Computed values

According to GGA-PBEsol, randomly distributed Ni_Ti substitutional defects in TiSi₂ [No. 70] (defect-to-lattice-site ratio 11.9:100, corresponding to 36% of the titanium positions) has a closest Ni···Ni contact of 2.80 angstrom, a minimum Ni–Ti nearest-neighbor distance of 2.81 angstrom, a minimum Ni–Si nearest-neighbor distance of 2.26 angstrom, a closest Ti···Ti contact of 3.02 angstrom, a minimum Ti–Si nearest-neighbor distance of 2.46 angstrom and a closest Si···Si contact of 2.35 angstrom.